Y2Zr2O2N2I3F (P21/m)
functional: HSE06
calculated band-gap energy: 2.32 eV